First-principles data

Cs8Ag (I4/m) by r²SCAN → formation enthalpy 0.05 eV per atom
ThVO3 (Pnma) by derived from displacements and Berry phases for the dielectric response (r2SCAN+U) → average frequency of the IR-active modes 161 cm-1
BiSnTe (P-3m1) by r²SCAN → formation enthalpy -0.09 eV per atom
Ba4ScSnSb2O12 (R-3m) by GGA-PBEsol → volume 14.2 Å3/atom